First-principles data

- HfRh₃ (Pm3̄m), (001) in-plane biaxial strain of -1.2%: PBEsol crystal density 13.86 g/cm^3, mean NN distance 2.721 Å, smallest first-neighbour distance of rhodium 2.721 Å, longest Rh–neighbour distance in the first coordination sphere 2.755 Å, perpendicular strain ε⊥ along the (001) normal 1.245 %